Simulation summary

r²SCAN+D3(BJ)-ATM run on AgKSe (P4/nmm, no. 129) finished: calculated widest gap near the Fermi level = 0.972 eV, calculated gap between filled and empty levels = 0.972 eV
LDA run on CaBaAsF, (101)-oriented film, film thickness ~8 Å, plane indexed on the ordered lattice finished: electron affinity = 2.32 eV
PBEsol run on InRh2P (Pmmn, no. 59) finished: density of states within about 0.4 eV of the Fermi level = 0.321 states/eV per atom
r²SCAN+D3(BJ) run on SnMo2WS8 (Pm, no. 6), 2D sheet, number of layers: 2 finished: mean distance to the nearest neighbour = 2.424 Å, height between the outermost atoms = 9.355 Å, mean spacing of the layers = 6.133 Å
r²SCAN+D3(BJ)-ATM run on Sc4SbS3 (P6_3/mmc, no. 194), neutral Sb_Sc (next to 3 S and 3 Sb), relative to the pure elements, supercell of 48 atoms (remark: doubtful) finished: formation energy = 3.49 eV
MACE-MPA-0 (machine-learned potential) run on Sc6Zn4CdSi (Cmmm) finished: shear modulus (Hill average) = 34.78 GPa, Young's modulus (Hill average) = 88.40 GPa, highest zone-centre vibration of the computed cell = 267.4 cm⁻¹, energy of mixing from Sc6Zn5Si and Sc6Cd5Si in the Cmmm structure = 11.92 meV/atom, Poisson's ratio (Hill average) = 0.271, longitudinal speed of sound in a polycrystal = 4.754 km/s
r²SCAN run on TiZr2N2(010) surface (C2/m, no. 12), thickness t = 6.9 Å finished: mean distance to the nearest neighbour = 2.116 Å, distance between the film's outermost nuclei = 4.846 Å, shortest distance between two atoms = 2.038 Å
HSE06 run on monoclinic Pt3Si(110) surface, thickness t = 4.5 Å (remark: doubtful: it includes the strain energy of another functional's geometry) finished: surface energy = 1.52 J/m2
PBEsol+DMFT run on dugganite-type Mn3Pb3P2TeO14, neutral V_Pb, periodic cell with 46 atoms (remark: not the ground state) finished: largest lasting moment of a d shell in the paramagnet = 4.857 μB, largest instantaneous moment of a d shell = 4.872 μB
HSE06 run on Ba2AuN (R-3m) finished: formation energy = -0.51 eV/atom
HSE06 run on Rh2Ni3 (R-3m), (0001) surface, 10.3 Å film finished: calculated band gap = 0.00 eV
HSE06 run on Ga6AuRu5 (Immm, no. 71) finished: density of states within about 0.4 eV of the Fermi level = 0.249 states/eV per atom
r²SCANh run on HgBaKSb (F-43m, no. 216) finished: calculated widest gap near the Fermi level = 1.391 eV, calculated gap between filled and empty levels = 1.391 eV
r²SCAN+rVV10 run on Pb8SSe7 (Pmmm, no. 47), neutral V_Pb (site 4 of 4), relative to the pure elements, supercell of 32 atoms (remark: doubtful) finished: formation energy = 2.32 eV
PBEsol run on Zn7Sc6 (R-3m, no. 166) finished: volume = 17.6 Å³/atom
PBEsol run on CoNi2 (P-3m1), (0001) surface, 12.0 Å film finished: work function = 5.05 eV